According to optPBE-vdW, V3MnGa2C2 (P-3m1) (P-3m1 order with 17% unlike pairs) (remark: doubtful: it includes the strain energy of another functional's geometry) has a ΔHf of -0.44 eV atom⁻¹. According to SOGGA, Cs₂KPb₂Cl₈ (No. 2) (remark: doubtful: it includes the strain energy of another functional's geometry) has a ΔHf of -1.41 eV atom⁻¹. According to PBEsol, Al₆MoO₁₂ (No. 148) has a ΔHf of -2.78 eV atom⁻¹. At the MACE-MPA-0 (machine-learned potential) level, CaBiSe₂Br (No. 12) shows a ΔHf of -1.24 eV atom⁻¹.